Computed values

a free-standing (001) film of 8 cation layers cut from tetragonal (P42/nmc) HfO2, indexed on a 3.6 × 3.6 × 5.2 Å cell, with 2 × (O replaced by 2 F) on each face per 25 Å² cell | one-shot HSE06 on r2SCAN+rVV10 orbitals and geometries (remark: this method missed its lab check; it may have no barrier to the lower form; only metastable; the k-mesh can miss a band edge) | ionization energy from the bulk VBM averaged over both surfaces: 9.49 eV
t-Hf0.5Zr0.5O2 (110) slab in vacuum (P42/nmc, 12 cation layers), indexed on a 3.6 × 3.6 × 5.2 Å cell, Hf and Zr in alternate planes, bare | one-shot HSE06 on r2SCAN+rVV10 orbitals and geometries (remark: not checked against measurements; it may have no barrier to the lower form; only metastable; the k-mesh can miss a band edge) | VBM depth below the mean vacuum level of the two faces: 8.18 eV | χ (mean of both faces): 2.92 eV